{"compound": "CoCaN", "space_group": "P42/mmc", "method": "DFT (r2SCAN)", "density [g/cm³]": 4.20, "energy above competing phases [meV/atom]": -21, "cohesive energy [eV/atom]": 4.58}
{"compound": "MnTeS", "space_group": "P3m1", "method": "r²SCAN+rVV10", "density [g/cm³]": 5.44, "energy above competing phases [meV/atom]": 153, "cohesive energy [eV/atom]": 3.60, "states at Fermi level [per eV per atom]": 0.36}
{"compound": "Ag2CdGeTe4", "space_group": "I-4", "method": "r²SCAN+rVV10", "density [g/cm³]": 5.97, "energy above competing phases [meV/atom]": 6, "cohesive energy [eV/atom]": 2.89}
{"compound": "B11 TiAg", "space_group": "P4/nmm", "method": "DFT (r2SCAN)", "density [g/cm³]": 7.55, "energy above competing phases [meV/atom]": -11, "cohesive energy [eV/atom]": 3.83, "states at Fermi level [per eV per atom]": 0.33}
{"compound": "Ni7As", "space_group": "Fm-3m", "method": "DFT (r2SCAN)", "density [g/cm³]": 9.27, "energy above competing phases [meV/atom]": 42, "cohesive energy [eV/atom]": 4.48, "states at Fermi level [per eV per atom]": 0.89}
{"compound": "Hf2YN", "space_group": "Cmmm", "method": "DFT (r2SCAN)", "density [g/cm³]": 9.90, "energy above competing phases [meV/atom]": 104, "cohesive energy [eV/atom]": 6.33, "states at Fermi level [per eV per atom]": 0.83}
{"compound": "Au3BaGe", "space_group": "P4/nmm", "method": "DFT (r2SCAN)", "density [g/cm³]": 11.32, "energy above competing phases [meV/atom]": -42, "cohesive energy [eV/atom]": 3.82, "states at Fermi level [per eV per atom]": 0.49}
{"compound": "Bi2Sr4O", "space_group": "I4mm", "method": "r²SCAN+rVV10", "density [g/cm³]": 5.96, "energy above competing phases [meV/atom]": -72, "cohesive energy [eV/atom]": 3.98}
{"compound": "ZnNi4O8", "space_group": "R-3m", "method": "r²SCAN+U", "density [g/cm³]": 5.20, "energy above competing phases [meV/atom]": 89}
{"compound": "Fe3P (triiron phosphide)", "space_group": "I-4", "lab value": "density = 7.21 g/cm³ (X-ray)", "method": "DFT (r2SCAN)", "density [g/cm³]": 7.25, "energy above competing phases [meV/atom]": -25, "cohesive energy [eV/atom]": 4.61, "states at Fermi level [per eV per atom]": 0.49}
{"compound": "CaMnGeO4", "space_group": "Pnma", "method": "r²SCAN+U", "density [g/cm³]": 4.08, "energy above competing phases [meV/atom]": -16}
{"compound": "Mg2SrAs2", "space_group": "P-3m1", "method": "DFT (r2SCAN)", "density [g/cm³]": 3.79, "energy above competing phases [meV/atom]": -125, "cohesive energy [eV/atom]": 3.35}